Relaxed structures from a DFT study of these cases:
- the Ta-P pair (Ta on Cu's site and P on Cu's site) in Cu (Fm-3m); 108-site supercell
- Ta on Cu's site in Cu (Fm-3m); 108-site supercell
- P on Cu's site in Cu (Fm-3m); 108-site supercell

They can include metastable forms, forms that only their symmetry keeps from distorting, and reference structures, such as a clean host or a free molecule. Many lattices were held, and may come from another functional. Learned potentials proposed many of the starting structures, and made any amorphous part.

A supercell with Ta in place of Cu and P in place of Cu (106 Cu, 1 P and 1 Ta atoms), relaxed in r2SCAN:
108
Lattice="0 0 10.7158 10.7158 0 0 0 10.7158 0" pbc="T T T"
Cu 3.575 0.006 0
Cu 1.781 1.78 0
Cu 5.348 1.796 0
Cu 8.968 1.839 0
Cu 0.024 3.59 0
Cu 3.56 3.584 0
Cu 7.138 3.569 0
Cu 8.921 5.328 0
Cu 1.776 5.368 0
Cu 5.364 5.363 0
Cu 3.554 7.12 0
Cu 10.712 7.148 0
Cu 7.152 7.182 0
P 9.01 8.85 0
Cu 1.815 8.938 0
Cu 5.305 8.892 0
Ta 7.228 10.632 0
Cu 10.678 10.708 0
Cu 1.779 0.003 1.784
Cu 0.018 1.804 1.803
Cu 3.568 1.792 1.789
Cu 7.15 1.81 1.82
Cu 1.795 3.574 1.786
Cu 5.352 3.576 1.789
Cu 8.939 3.585 1.803
Cu 3.569 5.349 1.786
Cu 0.008 5.357 1.788
Cu 7.141 5.365 1.784
Cu 1.787 7.136 1.788
Cu 5.34 7.126 1.803
Cu 8.932 7.136 1.804
Cu 0.008 8.928 1.804
Cu 3.559 8.921 1.803
Cu 5.334 10.71 1.82
Cu 8.984 0.037 1.91
Cu 7.107 8.876 1.91
Cu 0.037 0.006 3.608
Cu 3.555 0.005 3.583
Cu 7.137 0.007 3.592
Cu 1.797 1.797 3.576
Cu 5.345 1.799 3.581
Cu 8.943 1.821 3.61
Cu 0.017 3.582 3.577
Cu 3.568 3.576 3.572
Cu 7.139 3.589 3.583
Cu 5.347 5.346 3.576
Cu 1.791 5.352 3.572
Cu 8.939 5.354 3.573
Cu 0.011 7.132 3.573
Cu 3.562 7.127 3.577
Cu 7.138 7.106 3.608
Cu 1.789 8.921 3.573
Cu 5.323 8.916 3.61
Cu 8.946 8.914 3.629
Cu 1.804 0.005 5.358
Cu 5.343 0.01 5.358
Cu 8.935 0.014 5.358
Cu 0.022 1.804 5.358
Cu 3.568 1.799 5.358
Cu 7.134 1.801 5.358
Cu 1.797 3.578 5.358
Cu 5.345 3.576 5.358
Cu 8.939 3.594 5.358
Cu 3.566 5.347 5.358
Cu 7.138 5.34 5.358
Cu 0.014 5.353 5.358
Cu 1.791 7.13 5.358
Cu 5.339 7.122 5.358
Cu 8.942 7.115 5.358
Cu 0.029 8.917 5.358
Cu 3.55 8.92 5.358
Cu 7.13 8.925 5.358
Cu 0.037 0.006 7.108
Cu 3.555 0.005 7.133
Cu 7.137 0.007 7.124
Cu 1.797 1.797 7.14
Cu 5.345 1.799 7.135
Cu 8.943 1.821 7.105
Cu 0.017 3.582 7.139
Cu 3.568 3.576 7.144
Cu 7.139 3.589 7.133
Cu 5.347 5.346 7.14
Cu 1.791 5.352 7.143
Cu 8.939 5.354 7.143
Cu 0.011 7.132 7.143
Cu 3.562 7.127 7.139
Cu 7.138 7.106 7.108
Cu 1.789 8.921 7.143
Cu 5.323 8.916 7.105
Cu 8.946 8.914 7.086
Cu 8.984 0.037 8.806
Cu 7.107 8.876 8.806
Cu 1.779 0.003 8.932
Cu 0.018 1.804 8.912
Cu 3.568 1.792 8.927
Cu 7.15 1.81 8.896
Cu 1.795 3.574 8.93
Cu 5.352 3.576 8.927
Cu 8.939 3.585 8.912
Cu 3.569 5.349 8.93
Cu 0.008 5.357 8.928
Cu 7.141 5.365 8.932
Cu 1.787 7.136 8.928
Cu 5.34 7.126 8.912
Cu 8.932 7.136 8.912
Cu 0.008 8.928 8.912
Cu 3.559 8.921 8.912
Cu 5.334 10.71 8.896

A supercell with Ta in place of Cu and P in place of Cu (106 Cu, 1 P and 1 Ta atoms), relaxed in r2SCAN:
108
Lattice="0 0 10.7158 10.7158 0 0 0 10.7158 0" pbc="T T T"
P 3.575 0 0
Ta 7.17 0 0
Cu 10.691 0 0
Cu 1.785 1.792 0
Cu 5.316 1.835 0
Cu 8.975 1.838 0
Cu 0.02 3.594 0
Cu 3.556 3.617 0
Cu 7.147 3.574 0
Cu 1.777 5.358 0
Cu 5.367 5.358 0
Cu 8.932 5.358 0
Cu 0.02 7.122 0
Cu 3.556 7.099 0
Cu 7.147 7.142 0
Cu 1.785 8.924 0
Cu 5.316 8.881 0
Cu 8.975 8.878 0
Cu 1.785 0 1.792
Cu 5.316 0 1.835
Cu 8.975 0 1.838
Cu 0.019 1.798 1.798
Cu 3.557 1.803 1.803
Cu 7.14 1.833 1.833
Cu 1.784 3.58 1.795
Cu 5.347 3.591 1.801
Cu 8.942 3.587 1.801
Cu 0.002 5.358 1.794
Cu 3.563 5.358 1.803
Cu 7.149 5.358 1.79
Cu 1.784 7.136 1.795
Cu 5.347 7.125 1.801
Cu 8.942 7.129 1.801
Cu 0.019 8.918 1.798
Cu 3.557 8.913 1.803
Cu 7.14 8.883 1.833
Cu 0.02 0 3.594
Cu 3.556 0 3.617
Cu 7.147 0 3.574
Cu 1.784 1.795 3.58
Cu 5.347 1.801 3.591
Cu 8.942 1.801 3.587
Cu 0.003 3.58 3.58
Cu 3.565 3.581 3.581
Cu 7.146 3.594 3.594
Cu 1.781 5.358 3.58
Cu 5.356 5.358 3.582
Cu 8.937 5.358 3.581
Cu 0.003 7.136 3.58
Cu 3.565 7.135 3.581
Cu 7.146 7.122 3.594
Cu 1.784 8.92 3.58
Cu 5.347 8.914 3.591
Cu 8.942 8.915 3.587
Cu 1.777 0 5.358
Cu 5.367 0 5.358
Cu 8.932 0 5.358
Cu 0.002 1.794 5.358
Cu 3.563 1.803 5.358
Cu 7.149 1.79 5.358
Cu 1.781 3.58 5.358
Cu 5.356 3.582 5.358
Cu 8.937 3.581 5.358
Cu 0.001 5.358 5.358
Cu 3.567 5.358 5.358
Cu 7.148 5.358 5.358
Cu 1.781 7.136 5.358
Cu 5.356 7.133 5.358
Cu 8.937 7.135 5.358
Cu 0.002 8.921 5.358
Cu 3.563 8.913 5.358
Cu 7.149 8.926 5.358
Cu 0.02 0 7.122
Cu 3.556 0 7.099
Cu 7.147 0 7.142
Cu 1.784 1.795 7.136
Cu 5.347 1.801 7.125
Cu 8.942 1.801 7.129
Cu 0.003 3.58 7.136
Cu 3.565 3.581 7.135
Cu 7.146 3.594 7.122
Cu 1.781 5.358 7.136
Cu 5.356 5.358 7.133
Cu 8.937 5.358 7.135
Cu 0.003 7.136 7.136
Cu 3.565 7.135 7.135
Cu 7.146 7.122 7.122
Cu 1.784 8.92 7.136
Cu 5.347 8.914 7.125
Cu 8.942 8.915 7.129
Cu 1.785 0 8.924
Cu 5.316 0 8.881
Cu 8.975 0 8.878
Cu 0.019 1.798 8.918
Cu 3.557 1.803 8.913
Cu 7.14 1.833 8.883
Cu 1.784 3.58 8.92
Cu 5.347 3.591 8.914
Cu 8.942 3.587 8.915
Cu 0.002 5.358 8.921
Cu 3.563 5.358 8.913
Cu 7.149 5.358 8.926
Cu 1.784 7.136 8.92
Cu 5.347 7.125 8.914
Cu 8.942 7.129 8.915
Cu 0.019 8.918 8.918
Cu 3.557 8.913 8.913
Cu 7.14 8.883 8.883

A supercell with Ta in place of Cu and P in place of Cu (106 Cu, 1 P and 1 Ta atoms), relaxed in r2SCAN:
108
Lattice="0 0 10.7158 10.7158 0 0 0 10.7158 0" pbc="T T T"
Cu 1.788 1.786 0.004
Cu 5.31 1.831 0.002
Cu 8.97 1.826 0.037
Cu 0.019 3.591 0.008
Cu 7.14 3.577 0.002
Cu 1.788 5.36 -0.001
Cu 8.93 5.36 0.004
Cu 7.14 7.144 -0.001
Cu 8.975 8.882 0.002
Cu 0.005 10.712 0.002
Cu 3.572 10.712 -0.001
Ta 7.13 10.702 0.016
Cu 0.027 1.794 1.802
Cu 3.558 1.798 1.798
Cu 7.129 1.831 1.834
Cu 1.794 3.584 1.791
Cu 5.341 3.596 1.796
Cu 8.938 3.599 1.802
Cu 0.012 5.366 1.791
Cu 3.565 5.364 1.79
Cu 7.137 5.365 1.788
Cu 1.792 7.137 1.79
Cu 5.339 7.13 1.796
Cu 8.942 7.13 1.798
Cu 0.024 8.913 1.796
Cu 3.558 8.911 1.796
Cu 7.137 8.875 1.835
Cu 1.793 10.709 1.788
Cu 5.303 10.709 1.835
Cu 8.975 10.701 1.834
Cu 1.791 1.792 3.576
Cu 5.345 1.799 3.589
Cu 8.941 1.797 3.551
Cu 0.013 3.585 3.568
Cu 3.567 3.584 3.576
Cu 7.138 3.597 3.592
Cu 1.791 5.363 3.575
Cu 5.347 5.365 3.577
Cu 8.936 5.363 3.576
Cu 0.012 7.139 3.576
Cu 3.566 7.138 3.58
Cu 7.139 7.123 3.594
Cu 1.793 8.919 3.577
Cu 5.341 8.913 3.588
Cu 8.943 8.917 3.589
Cu 0.025 10.71 3.592
Cu 3.551 10.711 3.594
Cu 7.139 10.711 3.572
Cu 0.01 1.796 5.338
Cu 3.566 1.794 5.348
Cu 8.94 3.582 5.338
Cu 8.938 7.138 5.348
Cu 1.783 0 5.359
Cu 5.36 0 5.359
Cu 8.931 0.001 5.352
Cu 7.145 1.787 5.352
Cu 1.784 3.579 5.354
Cu 5.354 3.583 5.358
Cu 0.007 5.356 5.354
Cu 3.566 5.359 5.359
Cu 7.143 5.355 5.359
Cu 1.787 7.138 5.359
Cu 5.35 7.136 5.359
Cu 0.011 8.926 5.358
Cu 3.564 8.922 5.359
Cu 7.143 8.931 5.359
Cu 0.015 0.008 7.125
Cu 7.146 0.002 7.147
Cu 1.813 1.795 7.135
Cu 5.321 1.8 7.132
P 8.952 1.808 7.094
Cu -0.001 3.571 7.135
Cu 3.564 3.588 7.138
Cu 7.152 3.587 7.125
Cu 1.78 5.352 7.139
Cu 5.355 5.355 7.137
Cu 8.939 5.385 7.135
Cu 0.016 7.136 7.138
Cu 3.563 7.135 7.137
Cu 7.137 7.123 7.123
Cu 1.783 8.927 7.137
Cu 5.345 8.917 7.126
Cu 8.944 8.893 7.132
Cu 3.551 10.709 7.123
Cu 1.784 0.002 8.929
Cu 5.315 0 8.884
Cu 8.972 0.009 8.891
Cu 0.016 1.799 8.929
Cu 3.555 1.799 8.927
Cu 7.153 1.828 8.891
Cu 1.781 3.578 8.926
Cu 5.352 3.588 8.919
Cu 8.942 3.588 8.929
Cu 0.006 5.353 8.926
Cu 3.564 5.358 8.921
Cu 7.146 5.356 8.929
Cu 1.786 7.136 8.921
Cu 5.344 7.128 8.915
Cu 8.943 7.127 8.927
Cu 0.016 8.924 8.919
Cu 3.556 8.916 8.915
Cu 7.144 8.887 8.884
Cu 3.553 3.597 10.714
Cu 5.354 5.363 10.713
Cu 0.025 7.125 10.714
Cu 3.55 7.122 10.712
Cu 1.791 8.926 10.713
Cu 5.308 8.88 10.713
